When a neutral hydrogen interstitial in CoScH₃ (Cmcm, No. 63) (calculated in a cell of 40 atoms) is calculated with DFT-r2SCAN, the DOS within ~0.4 eV of E_F is 0.191 states/eV per atom, the spin polarization P close to the Fermi level is 49.14 %, the net μ_spin per cell is 8.999 μB and the maximum local spin moment is 1.198 μB.
We ran DFT (LDA) on AlB2-type PuB2 (P6/mmm) (remark: not the ground state) and found that its DOS within ~0.4 eV of E_F is 1.646 states/eV per atom, its spin polarization P close to the Fermi level is 65.07 % and its maximum local spin moment is 3.566 μB.
We ran r²SCAN+SOC on Zn substituting for Pt in NbMo5Pt2 (P-4m2) (1 in 8) and found that its DOS within ~0.4 eV of E_F is 0.941 states/eV per atom.
When a neutral tellurium vacancy defect (site 1 of 3) in InY₆Te₅ (C2/m, No. 12) (calculated in a cell of 36 atoms) is calculated with r²SCAN+SOC, the DOS within ~0.4 eV of E_F is 0.431 states/eV per atom.